LDA run on Sn2Pb5Si in #25 finished: DOS within ~0.2 eV of E_F = 0.229 states/eV per atom
r2SCAN run on CsCl-type cadmium(II) telluride finished: DOS within ~0.2 eV of E_F = 0.773 states/eV per atom, average Fermi velocity = 7.104 10⁵ m/s
r2SCAN run on B2 RhIn, (110) plane strained biaxially by +1%, remaining dimensions unchanged finished: DOS within ~0.2 eV of E_F = 0.589 states/eV per atom, average Fermi velocity = 3.891 10⁵ m/s, total energy per atom referenced to zero strain = 3.448 meV per atom, mean biaxial stress (tension positive) = 3.518 GPa
r2SCAN run on Fe3Pd4 in #146 (remark: doubtful: the average over energy may be far from the value at the Fermi level itself, and can even change the other way) finished: DOS within ~0.2 eV of E_F = 0.713 states/eV per atom
PBEsol run on HfPdNiAl in P-6m2 finished: DOS within ~0.2 eV of E_F = 0.599 states/eV per atom, ΔE relative to P-3m1 = 11.99 meV per atom
LDA (VWN) run on hcp nickel in #194 finished: DOS within ~0.2 eV of E_F = 2.000 states/eV per atom, average Fermi velocity = 1.961 10⁵ m/s, spin polarization around the Fermi energy = -82.54 %, maximum local spin moment = 0.619 μB; vs experiment: Ni (fcc, Fm-3m): ordered moment = 0.6 μB (for Ni, 0 K, neutron diffraction)
MS-PBEl run on In2Te in #42 finished: DOS within ~0.2 eV of E_F = 0.313 states/eV per atom, average Fermi velocity = 7.011 10⁵ m/s
WC run on W2RuNi2Si4 in #156 finished: DOS within ~0.2 eV of E_F = 0.427 states/eV per atom
LDA (VWN) run on AsSb in #186 finished: DOS within ~0.2 eV of E_F = 0.369 states/eV per atom, average Fermi velocity = 4.010 10⁵ m/s
r2SCAN run on CoNi2In in #119 (remark: doubtful) finished: DOS within ~0.2 eV of E_F = 1.241 states/eV per atom, average Fermi velocity = 1.908 10⁵ m/s, spin polarization around the Fermi energy = -72.26 %
PBEsol run on TaNbV2O6 in R3, spins alternating (0001) planes finished: DOS within ~0.2 eV of E_F = 0.509 states/eV per atom, spin polarization around the Fermi energy = -8.70 %, maximum local spin moment = 1.654 μB, total energy referenced to the ferromagnetically initialised calculation = 47.51 meV per V atom
HSE06 run on CaCoNiGe2 in #119, (001) in-plane biaxial strain of -2% finished: DOS within ~0.2 eV of E_F = 0.370 states/eV per atom, spin polarization around the Fermi energy = 9.90 %, maximum local spin moment = 1.556 μB
PBEsol run on La4Ag2CdGa in #166, keeping the La4Ag2InGa lattice finished: DOS within ~0.2 eV of E_F = 1.186 states/eV per atom
HSE06 run on FeSi-type RhSn finished: DOS within ~0.2 eV of E_F = 0.177 states/eV per atom
r2SCAN+rVV10 run on HfNbSe2Te2 in C2/m finished: DOS within ~0.2 eV of E_F = 0.462 states/eV per atom
HISS run on fluorite-type AuIn2, +5.4% shear deformation between [001] and [110] (remark: doubtful: the k-mesh, or the interpolation on it, may be too coarse) finished: DOS within ~0.2 eV of E_F = 0.288 states/eV per atom, average Fermi velocity = 13.57 10⁵ m/s